First-principles data

Q: What does optB88-vdW//rev-vdW-DF2 give for the reaction CH3CH2I* → C2H5* + I* on Mo(110) precovered with 2.9 (CH3)3CN per nm² (1.75 nm² cell) (remark: the same calculation in rev-vdW-DF2 missed its lab check on clean surfaces' barriers)?
A: The Ea from the adsorbed reactant is 0.31 eV and the reverse activation energy relative to the separately adsorbed products is 2.23 eV.